Computed values

OFR2 run on Al4 Co2 Ni1 Ru1 (P4/mmm), neutral Ru vacancy, supercell size: 32 atoms, reference: pure elements (remark: doubtful: it includes the strain energy of another functional's geometry) finished: E_f = 1.92 eV